{"compound": "Mo((CH3)3CN)(N(CH3)2)* → Mo(N(CH3)2)* + (CH3)3CN* on the Mo(321) surface", "method": "r2SCAN+rVV10//rev-vdW-DF2", "remark": "this method puts whole depositions too far uphill; a ligand is bound by another atom than usual", "reaction energy for separately adsorbed reactants and products [eV]": 0.13}
{"compound": "CCHC(C)CHO* → CCHC(C)CO* + H* on Ru(10-11)", "method": "optB88-vdW//rev-vdW-DF2", "remark": "not checked against measurements", "reaction energy for separately adsorbed reactants and products [eV]": 0.19}